Computed values

According to PET-OMAD-S (machine-learned potential), a substitutional Nb impurity at the Ta site (site 2 of 3) in rhombohedral TiTa5C3 (R3) (1/20 substitution) has a substitution energy of 0.17 eV.
At the PBEsol level, a (11-20) slab of trigonal CrV2MoN4 (P3m1) (d_slab = 6.8 Å) shows a work function of 4.05 eV.
At the r2SCAN level, BeTl2SiTe4 (I-42m) shows an energy of formation of -0.31 eV/atom.
According to HISS, a (101)-oriented film of NbIr (with a thickness of about 9 Å) has a calculated band gap of 0.00 eV.